At the r2SCAN level, Mo1 Ni1 Ti3 (Cmcm, no. 63) shows a calculated E_gap of 0.00 eV.

At the r²SCAN+rVV10 level, Hf1 Na2 Te3 (C2/m, no. 12) shows a ρ of 5.76 g/cm3, an energy relative to competing phases of -50 meV per atom and a cohesion energy of 3.84 eV per atom.

According to HSE06, Al31 As24 Nb1 Sb8 (R3m, no. 160) has a calculated E_gap of 0.95 eV.

At the r²SCAN, against HSE06's band edges level, F at an interstitial site in Ruddlesden-Popper Ba2ZrO4 (I4/mmm, no. 139) shows a donor transition level below the conduction band minimum of 3.53 eV, an acceptor energy level EA measured from the top of the valence band of 1.07 eV and a depth of the defect's deepest level from the nearer band edge of 1.07 eV.

According to r2SCAN, Ga21 Ho4 Ni10 (C2/m, no. 12) has an enthalpy of formation of -0.54 eV per atom.

According to r2SCAN, Sc4Ni3Ga (R-3m) has a total magnetic moment per atom of 0.00 μB/atom.

At the revTPSS level, Cu1 Ga2 Ta1 (P4/mmm, no. 123) shows an enthalpy of formation of -0.25 eV per atom.

At the r2SCAN level, Ag7 Li3 Sn2 (Fmmm, no. 69) shows a total magnetic moment per atom of 0.00 μB/atom.

According to r2SCAN, the Hg1 Pb4(0001) surface (R-3m, no. 166) has a specific surface energy of 0.25 J m-2.

According to r2SCAN, Co1 Fe1 Si1 (Pnma, no. 62) has an enthalpy of formation of -0.26 eV per atom.

According to r2SCAN, Ba1 F8 Sc2 (C2/m, no. 12) has a shear modulus of 41 GPa and a modulus of elasticity in tension of 110 GPa.

According to r²SCAN+rVV10, Al4 Cu1 Pd2 (P4/mmm, no. 123) has a γ (most stable face and termination) of 1.45 J m-2.

According to r2SCAN, the (310) surface of Y3Pt5Cu2 (P4/mbm) (remark: perhaps lowered by a distortion) has a specific surface energy of 1.48 J m-2.

According to r²SCAN+rVV10, the Ag7 Ba8 F8 Sn1 Te8(101) surface (F222, no. 22) has a specific surface energy of 0.54 J m-2.

According to HSE06, Na2 O4 Rh1 Zn1 (P2/m, no. 10) has an atomic volume of 10.8 Å3/atom.

At the r2SCAN level, Ba1 Nb5 O8 (P4/m, no. 83) shows an enthalpy of formation of -2.72 eV per atom.